Task: estimate the r²SCAN+rVV10 result for PuAg2Cs2Te4 (No. 12).
Answer: average atomic basin volume of cesium from Bader analysis 38.7 Å^3, average atomic basin volume of silver from Bader analysis 22.3 Å^3, average atomic basin volume of plutonium from Bader analysis 22.2 Å^3 and average atomic basin volume of tellurium from Bader analysis 42.7 Å^3

Q: What does r2SCAN give for SnNb2Ta (No. 131)?
A: The reflectivity at 450 nm is 53 %, the reflectivity at 550 nm is 54 %, the reflectivity at 633 nm is 56 % and the reflectivity at 650 nm is 56 %.

Q: What does r2SCAN give for Zn6AgFe (No. 123)?
A: The Fe 3d partial density of states at the Fermi level per eV per Fe atom is 0.93, the Ag 4d partial density of states at the Fermi level per eV per Ag atom is 0.053 and the Zn 3d partial density of states at the Fermi level per eV per Zn atom is 0.008.

Q: What does HSE06 give for C11H19N4O4P (P-1)?
A: The theoretical bandgap energy is 5.26 eV.

Task: estimate the r2SCAN result for Sn4AuPd (No. 123).
Answer: ΔEf -0.18 eV atom⁻¹

Task: estimate the r2SCAN result for Zn6Zr2Hf (No. 191).
Answer: modulus of the zirconium nuclear quadrupole coupling e²Qq/h 50.7 MHz, maximum zirconium nuclear quadrupole resonance (NQR) frequency 15.2 MHz, Vzz(Zn) 5.37 ×10²¹ V/m², zinc electric field gradient (EFG) asymmetry parameter 0.06, modulus of the zinc nuclear quadrupole coupling e²Qq/h 15.9 MHz and maximum zinc nuclear quadrupole resonance (NQR) frequency 4.75 MHz

Task: estimate the r2SCAN result for VTi4N4 (No. 87).
Answer: L* 82, redness (a*) 2, colour coordinate b* 3 and chroma C* 3

Q: What does r2SCAN give for GaZn2RhBa (No. 123) (remark: metallic, and in good metals electrons carry most of the heat)?
A: The ratio of bulk modulus to shear modulus is 2.10, the longitudinal elastic wave velocity (vl) is 4.27 km s⁻¹, the transverse speed of sound is 2.30 km s⁻¹, the mean sound velocity vm is 2.57 km s⁻¹, the Debye temperature TD is 270 K and the amorphous limit of the lattice thermal conductivity is 0.61 W/(m·K).

Task: estimate the r²SCAN+rVV10 result for Cs6HoS4 (P63mc).
Answer: ΔEf -1.48 eV atom⁻¹

Q: What does r²SCAN shifted to the HSE06 gap give for Cu2EuNaF8 (No. 97)?
A: The optical absorption edge at 1 μm⁻¹ (direct transitions only) is 4.13 eV, the theoretical E_onset − Eg is 0.04 eV, the optical absorption edge at 10 μm⁻¹ (direct transitions only) is 4.14 eV, the direct optical absorption coefficient α at λ = 589 nm is 0.00 per μm and the ideal solar cell efficiency η (thickness L = 0.5 μm, direct absorption) is 0.0 %.

Q: What does r2SCAN give for Sn4AgRh3Sr2 (No. 115)?
A: The ħω_p is 4.05 eV, the RMS Fermi velocity is 4.94 ×10⁵ m/s, the ρ0λ product is 15.4 ×10⁻¹⁶ Ω m², the minimum plasma frequency is 2.72 eV, the highest plasma frequency ωp in any direction is 4.57 eV and the product of resistivity and electron mean free path along the most favourable axis is 12.0 ×10⁻¹⁶ Ω m².

Q: What does r²SCAN+U+rVV10 give for WHBr6 (No. 2)?
A: The volume per atom is 27.2 Å³ per atom.